DFT results

With rev-vdW-DF2, we obtain for SiH2Cl2 on Si-terminated Mo3Si(110) with 3.7 preadsorbed N(CH3)2 per nm² (simulation cell of 1.35 nm² in the surface plane) (remark: the layer rearranges into a higher form than its reference, and a lower one may exist; the search may have missed a lower arrangement of the layer) a shortest Si–Mo bond length between adsorbate and surface of 2.56 Å, a shortest silicon-silicon bond from adsorbate to surface of 2.72 Å, a shortest H–Mo bond length between adsorbate and surface of 1.82 Å, a d_Cl–Si of the adsorbed species of 2.13 Å and a largest Si-H bond length inside the adsorbate of 1.71 Å.